{"compound": "the reaction Ru(acac)2(CO)2* → Ru(acac)(CO)2* + acac* on Ru(0001) precovered with 4.4 C2H5 per nm²", "system": "1.59 nm² cell, acac: acetylacetonate", "method": "r2SCAN+rVV10//rev-vdW-DF2", "remark": "the same calculation in rev-vdW-DF2 missed its lab check on clean surfaces' barriers; the layer rearranges into a higher form than its reference, and a lower one may exist; the search may have missed a lower arrangement of the layer; a lower path may have been missed; any barrier to entering the layer is left out", "Ea,app (from the gas-phase reactant) [eV]": -0.39}